Simulation summary

When the (11-20) surface of V3Cr4 (space group R3m) (4.0 Å film) is calculated with DFT (PBEsol), the specific surface energy is 3.2 J/m^2.
When the (010) orthorhombic barium manganese fluoride surface (space group #36) (t_film = 7.5 Å) is calculated with DFT (PBEsol) (remark: not the ground state), the specific surface energy is 0.3 J/m^2.
We ran DFT (PBEsol) on the (110) cubic CoAgAl2 surface (space group #225) (t_film = 6.4 Å) and found that its specific surface energy is 1.3 J/m^2.
We ran HSE06 hybrid DFT on the (110) tetragonal Sc3Co2Pd surface (space group #123) (t_film = 6.7 Å) (remark: doubtful: it includes the strain energy of another functional's geometry) and found that its specific surface energy is 1.6 J/m^2.
When the (11-20) rhombohedral Nb2WTiC4 surface (space group #160) (t_film = 4.6 Å) is calculated with PET-OMAD-S (machine-learned potential), the specific surface energy is 3.3 J/m^2.
We ran r2SCAN meta-GGA on the (010) monoclinic Nb5TiC6 surface (space group #12) (t_film = 4.7 Å) and found that its specific surface energy is 3.5 J/m^2.
When the (110) tetragonal La3ZnIn2 surface (space group #123) (t_film = 5.3 Å) is calculated with HSE06 hybrid DFT (remark: doubtful: it includes the strain energy of another functional's geometry), the specific surface energy is 0.8 J/m^2.
We ran r2SCAN meta-GGA on the (10-10) hexagonal Zr2CoGa3 surface (space group #194) (t_film = 9.0 Å) and found that its specific surface energy is 1.6 J/m^2.
When the (110) surface of Heusler ZrNi2Ga (space group Fm-3m) (4.3 Å film) is calculated with r2SCAN meta-GGA, the specific surface energy is 1.7 J/m^2.
We ran r2SCAN meta-GGA on the (001) tetragonal Zr2VMnGe2 surface (space group #115) (t_film = 21.2 Å) (remark: doubtful: it includes the strain energy of another functional's geometry) and found that its specific surface energy is 2.0 J/m^2.
We ran DFT (PBEsol) on the (100) orthorhombic iron disulfide surface (t_film = 11.0 Å) and found that its specific surface energy is 2.1 J/m^2.
We ran PET-OMat-S (machine-learned potential) on the (001) tetragonal Au6CuIn2 surface (space group #136) (t_film = 8.0 Å) and found that its specific surface energy is 0.8 J/m^2.